Calculations on the reaction Mo((CH3)3CN)2Cl2* → Mo(CH3C(CH2)(CH3)N)((CH3)3CN)Cl2* + H* on Mo(110) precovered with 9.1 CO per nm² (supercell area of 1.75 nm²) with RPBE//rev-vdW-DF2 (remark: the surface itself rearranges; the layer rearranges into a higher form than its reference, and a lower one may exist; any barrier to entering the layer is left out) yield an energy of the transition state relative to the gas-phase reactant of 3.82 eV. With rev-vdW-DF2, we obtain for the reaction Rh(cod)(Cp)* → Rh(Cp)* + cod* on Rh(111) precovered with 10.2 H per nm² (1.57 nm² cell, cod: 1,5-cyclooctadiene) (remark: this method missed its lab check on clean surfaces' barriers; any barrier to entering the layer is left out; DFT didn't follow the whole path) an energy of the transition state relative to the gas-phase reactant of 0.28 eV. Calculations on the dissociation of adsorbed CH3CH(CH3)OH into adsorbed CH3CH(CH3)O and H on CH2CHCHCH2-precovered Ru(0001) (2.0 CH2CHCHCH2 per nm²) (supercell area of 1.02 nm²) with optB88-vdW//rev-vdW-DF2 (remark: the same calculation in rev-vdW-DF2 missed its lab check on clean surfaces' barriers; any barrier to entering the layer is left out) yield an energy of the transition state relative to the gas-phase reactant of -0.27 eV. Calculations on the reaction O2* → 2 O* on Ir(211) precovered with 1.6 (Cp) per nm² (1.82 nm² cell) with r²SCAN+rVV10//rev-vdW-DF2 (remark: the same calculation in rev-vdW-DF2 missed its lab check on clean surfaces' barriers; any barrier to entering the layer is left out) yield an energy of the transition state relative to the gas-phase reactant of -2.54 eV.